| crystal | case | functional | remark | H_rel (298 K, separated reactants as zero) [kJ mol⁻¹] |
|---|---|---|---|---|
| reactant complex of the gas-phase oxidative addition Ru(dmbd)(CO)2 + Si2H6 → Ru(SiH3)2(dmbd)(CO)2 | singlet; dmbd: 2,3-dimethylbutadiene | PW6B95-D3(BJ)//ωB97X-D3(BJ) | not checked against measurements | -105.8 |
| the reactant complex of the gas-phase oxidative addition IrCl3 + HCl → IrHCl4 | triplet | PW6B95-D3(BJ)//ωB97X-D3(BJ) | not checked against measurements; strong spin-orbit coupling is left out | -54.6 |
| product complex of the gas-phase reaction Si(CH3)3(N(CH3)2) + Si(OH)3(Si(OH)3) → Si(CH3)3(Si(OH)3) + Si(OH)3(N(CH3)2) | singlet; second reactant: a molecular model of an oxygen vacancy, which is an Si-Si bond; surface modeled: silica | r2SCAN-D4//ωB97X-D3(BJ) | not checked against measurements | -76.9 |
| intermediate complex in the ligand exchange Rh(CH₂CHCH₂)₃ + AlI₃ → Rh(CH₂CHCH₂)₂I + Al(CH₂CHCH₂)I₂ in the gas phase | singlet, both breaking and forming bonds present | ωB97M-V//ωB97X-D3(BJ) | not checked against measurements | -105.3 |
| an intermediate of the gas-phase ligand exchange TaI5 + AlH3 → TaHI4 + AlH2I | singlet, with both the old and the new bonds | PW6B95-D3(BJ)//ωB97X-D3(BJ) | not checked against measurements | -145.0 |
| reactant complex of the gas-phase ligand exchange MoO2F2 + SiH3N(CH3)2 → MoO2(N(CH3)2)F + SiH3F | 2S+1 = 1 | PBE0-D3(BJ)//ωB97X-D3(BJ) | not checked against measurements | -78.7 |
| pre-reaction complex of the gas-phase ligand exchange AlF₃ + SiH₂Cl₂ → AlHF₂ + SiHCl₂F | 2S+1 = 1 | PW6B95-D3(BJ)//ωB97X-D3(BJ) | not checked against measurements | -60.4 |
| product-side complex on the gas-phase pathway from MoOCl₄ + Si(OSiH₃)₃ to MoOCl₃ + SiCl(OSiH₃)₃ | doublet; second reactant: a molecular model of an E′ centre, which is a threefold Si with an unpaired electron; surface modeled: silica | PBE0-D3(BJ)//ωB97X-D3(BJ) | not checked against measurements | -335.7 |